{"compound": "RhCo2Ni", "space_group": "P4mm", "method": "DFT (PBEsol)", "energy of formation [eV/atom]": 0.06}
{"compound": "BiP₂SbY₄", "space_group": "P4/mmm", "method": "HSE06 hybrid DFT", "remark": "doubtful: it includes the strain energy of another functional's geometry", "energy of mixing from Y4Sb3Bi and Y4P3Bi in the Pm-3m structure [meV/atom]": 51.83}
{"compound": "TiCo2P2", "space_group": "P-3m1", "method": "r2SCAN meta-GGA", "density of states within about 0.2 eV of the Fermi level [states/eV per atom]": 0.668}
{"compound": "Cu₂Ge₃Sr₃", "space_group": "Cmcm", "system": "neutral Ge self-interstitial, periodic cell with 32 atoms", "method": "optPBE-vdW", "density of states within about 0.4 eV of the Fermi level [states/eV per atom]": 0.497}
{"compound": "pseudo-hollandite Cr₅S₈Tl", "system": "neutral vacant Cr site (site 1 of 3), 28-atom cell, μi = μi(pure element)", "method": "DFT (PBEsol)", "remark": "not the ground state; doubtful: it relaxed to a cell whose proportions differ from the given one's by over 8%", "defect formation energy [eV]": 2.42}
{"compound": "Au₂CuTi", "space_group": "P4/mmm", "method": "BEEF-vdW", "net moment [μB/atom]": 0.19}
{"compound": "Sr₄Zn", "space_group": "I4/mmm", "method": "r2SCAN meta-GGA", "lattice constant a [Å]": 4.041, "lattice constant c [Å]": 27.34, "density [g/cm³]": 3.093, "mean distance to the nearest neighbour [Å]": 3.660, "mean distance from Zn to its 8 nearest neighbours [Å]": 3.405}
{"compound": "AuGaTe₂", "space_group": "Ibam", "system": "two-dimensional (2D) nanosheet, 1L", "method": "PBEsol+D3", "remark": "doubtful: it includes the strain energy of another functional's geometry", "energy of formation [eV/atom]": 0.14}
{"compound": "W2B", "space_group": "I4/mcm", "system": "Pb substituting for W, 6.25% Pb", "method": "r2SCAN meta-GGA", "lattice constant a [Å]": 5.624, "lattice constant c [Å]": 4.773, "mean distance from the doped site to its 15 nearest neighbours [Å]": 2.856, "change in volume per atom [%]": 2.251}
{"compound": "Ge₂Y₃(101) slab", "space_group": "P4/mbm", "system": "t_film = 3.7 Å", "method": "HSE06 hybrid DFT", "calculated band gap [eV]": 0.00}
{"compound": "Ga₂In₂Se₃Te", "system": "neutral vacant Se site (site 2 of 3) in a sheet, periodic cell with 32 atoms", "method": "r2SCAN meta-GGA", "remark": "doubtful", "ionization energy [eV]": 5.72}
{"compound": "Fe₅Si₃", "space_group": "I4/mcm", "system": "Ga-for-Si substitution (next to 8 Fe and 2 Si), site fraction 1/12", "method": "HSE06 hybrid DFT", "remark": "doubtful: the cells may be in different spin or electronic states, so their differences needn't come from the stated change", "density of states within about 0.4 eV of the Fermi level [states/eV per atom]": 0.277, "spin polarisation near the Fermi level [%]": -10.91, "net spin moment of the cell [μB]": 42.59, "largest spin moment on one atom [μB]": 2.639}
{"compound": "Ba₂CaNbO₆(010) slab", "space_group": "C2/m", "system": "t_film = 8.9 Å", "method": "EV93", "density of states within about 0.2 eV of the Fermi level [states/eV per atom]": 1.038}
{"compound": "As₃Ga₆P₂Sb", "space_group": "Cm", "method": "SOGGA", "remark": "doubtful: it includes the strain energy of another functional's geometry", "energy of mixing from Ga6P5Sb and Ga6As5Sb in the Cm structure [meV/atom]": 16.42}
{"compound": "MnTa₃", "space_group": "Pm3̄n", "system": "neutral vacant Mn site, periodic cell with 32 atoms", "method": "PBEsol+DMFT", "largest lasting moment of a d shell in the paramagnet [μB]": 0.822, "largest instantaneous moment of a d shell [μB]": 2.251}
{"compound": "FeMn₂Ni(100) slab", "space_group": "I4̄m2", "system": "t_film = 7.0 Å", "method": "r2SCAN meta-GGA", "net moment [μB/atom]": 2.91}
{"compound": "AlTi₅Zn₄(110) slab", "space_group": "P4/mmm", "system": "t_film = 4.0 Å", "method": "HSE06 hybrid DFT", "work function [eV]": 3.90}
{"compound": "wurtz-stannite AgCd₂GaS₄", "system": "Al-for-Ga substitution, site fraction 1/4", "method": "HSE06 hybrid DFT", "lattice constant a [Å]": 8.200, "lattice constant b [Å]": 6.942, "lattice constant c [Å]": 6.638, "mean distance from the doped site to its 4 nearest neighbours [Å]": 2.263, "change in volume per atom [%]": -0.221}
{"compound": "Ag₃AuCs₂Rb₂S₂Se₂", "space_group": "P1", "method": "r2SCAN meta-GGA", "energy of mixing from CsRbAg2SSe and CsRbAu2SSe in the Amm2 structure [meV/atom]": -4.973}
{"compound": "FeIr₃", "space_group": "P4/mmm", "system": "Y-for-Ir substitution (site 2 of 2), site fraction 1/24", "method": "DFT (PBEsol)", "substitution energy [eV]": 0.37}
{"compound": "AgAu₅Pd₆(001) slab", "space_group": "P2/m", "system": "t_film = 20.6 Å", "method": "HSE06 hybrid DFT", "remark": "doubtful: it includes the strain energy of another functional's geometry", "surface energy [J/m2]": 1.06}
{"compound": "LiO₆ScSi₂ pyroxene", "space_group": "C2/c", "method": "HSE06 hybrid DFT", "shortest distance between two atoms [Å]": 1.602}
{"compound": "BeHg₅Te₆(010) slab", "space_group": "Cm", "system": "t_film = 6.7 Å", "method": "SCAN", "remark": "doubtful: it includes the strain energy of another functional's geometry", "surface energy [J/m2]": 0.16}
{"compound": "CsSe₃V(110) slab", "space_group": "C222₁", "system": "t_film = 19.4 Å", "method": "DFT (PBEsol)", "work function [eV]": 3.76}